DFT results

Q: What does DFT (PBEsol) give for the TaTiC2 (110) surface (P4/mmm, no. 123) (6.6 Å film)?
A: The mean nearest-neighbour (NN) spacing is 2.131 Å, the z_max − z_min of the slab's atomic positions is 4.485 Å and the closest atom–atom distance is 2.069 Å.

Task: estimate the DFT (PBE) result for a neutral hafnium-site vacancy (site 2 of 2) in ordered HfGe0.5Si0.5O4 (I-4, no. 82) (24-atom cell).
Answer: net μ_spin per cell 3.999 μB and highest spin magnetic moment among all atomic sites 0.608 μB

Q: What does DFT (PBEsol) give for the Mg2CdZn3O6 (10-10) surface (P31m, no. 157) (5.0 Å film)?
A: The conduction band minimum below the vacuum level is 3.95 eV.

Task: estimate the DFT (PBEsol) result for In2Hf2O7 (C2/m).
Answer: formation enthalpy -2.58 eV atom⁻¹

Task: estimate the DFT (PBE) result for a neutral germanium antisite on the tin site in ordered SnGe0.5Si1.5N4 (C2, no. 5) (28-atom cell).
Answer: mean radial shift ⟨Δr⟩ of the defect's first neighbours (negative if inward) -0.154 Å and maximum atomic displacement in the host lattice 0.165 Å

Task: estimate the r2SCAN meta-GGA result for hafnium at the tantalum position in TiTaGe2Si2 (C2, no. 5) (1 in 6).
Answer: ΔE_sub -0.39 eV

Task: estimate the DFT-LDA result for the Zr2N (001) surface (P4_2/mnm, no. 136) (8.2 Å film).
Answer: WF 3.31 eV

Task: estimate the revPBE result for the WGe2 (001) surface (I4/mmm, no. 139) (16.6 Å film).
Answer: density of states N(E) averaged over approximately EF ± 0.2 eV 0.637 states/eV per atom

Task: estimate the r2SCAN meta-GGA result for a (110) surface slab of NbC (about 13 Å thick).
Answer: WF 3.81 eV

Task: estimate the PET-OMat-S (machine-learned potential) result for a neutral hafnium antisite on the tungsten site in HfWN2 (P-6m2, no. 187) (36-atom cell, from the pure elements).
Answer: energy of formation -2.91 eV

Q: What does r2SCAN meta-GGA give for InZnSiN3 (Cc, no. 9) (remark: doubtful)?
A: The formation enthalpy is -0.68 eV atom⁻¹.

Q: What does RPBE give for the ordered Sn0.25Si0.25Ge0.5 (110) surface (I-42d, no. 122) (8.4 Å film, hydrogen-capped)?
A: The ionization potential is 4.44 eV.

Q: What does DFT (PBE) give for a neutral carbon-site vacancy in TaNbCN (R3m, no. 160) (28-atom cell)?
A: The mean radial shift ⟨Δr⟩ of the defect's first neighbours (negative if inward) is -0.031 Å and the maximum atomic displacement in the host lattice is 0.062 Å.

Q: What does r²SCAN+rVV10 give for YInV2O8 (I-4, no. 82) (remark: doubtful: it includes the strain energy of another functional's geometry)?
A: The formation enthalpy is -2.81 eV atom⁻¹.

Q: What does rev-vdW-DF2 give for a sheet of orthorhombic GeS (Pnma) (1 layer)?
A: The hole effective mass (harmonic mean over directions) is 0.331 mₑ.

Task: estimate the PET-OMat-S (machine-learned potential) result for the MgZr (11-20) surface (R-3m, no. 166) (7.6 Å film).
Answer: surface energy γ 1.25 J/m2

Task: estimate the DFT (PBEsol) result for a sheet of LuTlPI (R3m) (1 layer).
Answer: theoretical bandgap 2.07 eV

Q: What does PBE+D3(BJ) give for NbMoS4 (Cm)?
A: The unit cell dimension a is 11.82 Å, the cell length b is 3.231 Å, the c is 5.609 Å, the density is 4.980 g/cm^3, the mean nearest-neighbour (NN) spacing is 2.416 Å and the β (conventional cell) is 99.22 degrees.

Q: What does DFT-LDA give for the monoclinic Ga2O3 (100) surface (5.9 Å film)?
A: The theoretical bandgap is 2.36 eV.
Experimentally, bulk Ga2O3 (β, C2/m) has an optical gap of 4.7 eV (single crystal, (100) face, UV transmission).

Task: estimate the DFT (PBE) result for NiPt2Fe3 (C2/m, no. 12).
Answer: density 12.87 g/cm^3, mean nearest-neighbour (NN) spacing 2.622 Å, unit cell dimension a 4.610 Å, cell length b 7.990 Å, c 4.580 Å and β (conventional cell) 109.5 degrees

Q: What does SevenNet-l3i5+D3(BJ) (machine-learned potential) give for Li9BiSb2 (Immm, no. 71)?
A: The incompressibility is 42 GPa.

Q: What does PBE+D3(BJ) give for a sheet of CdCl2 (R-3m) (3 layers) (remark: doubtful)?
A: The hole effective mass (harmonic mean over directions) is 4.734 mₑ.

Q: What does r2SCAN meta-GGA give for vacancy-ordered double perovskite Cs2PtI6?
A: The incompressibility is 10 GPa.

Task: estimate the DFT (PBEsol) result for the ScTaMnCo (110) surface (P4mm, no. 99) (4.3 Å film) (remark: doubtful).
Answer: density of states N(E) averaged over approximately EF ± 0.2 eV 1.177 states/eV per atom